{"formula": "α-cristobalite SiO2(101) with 4.9 single silanols per nm²", "case": "band of the symmetric C-H stretch of CH3 bonded to N (4 modes per cell) at the reacting site before the step O-Hf(C5H5)(NMe2)2* → O-HfH(C5H5)(NMe2)* + MeN=CH2 (earlier: HfCp(NMe2)3 binds at O-H and loses NMe2 as HNMe2), 1.6 nm² cell", "xc": "r2SCAN+rVV10", "remark": "such values missed their lab check in r2SCAN+rVV10", "harmonic wavenumber (intensity-weighted mean) [cm-1]": 2950, "anharmonic wavenumber (Morse estimate) [cm-1]": 2819, "harmonic wavenumber with D in place of H [cm-1]": 2120}